DFT results

Ga3AlSbP3 [Pm]
functional: PBEsol
lowest optical phonon frequency at Γ (imaginary shown as negative): 33.53 cm⁻¹

Ta2W4Nb [R-3m]
functional: PBEsol
E_f: -0.08 eV/atom

CoPt2NiSi2 [R3m]
functional: r²SCAN+rVV10
mean atomic volume: 13.5 Å³/atom

B3N2As [P3m1], at a pressure of 4 GPa
functional: LAK
mean density of states in a window of roughly ±0.2 eV centred on EF: 0.057 states/eV per atom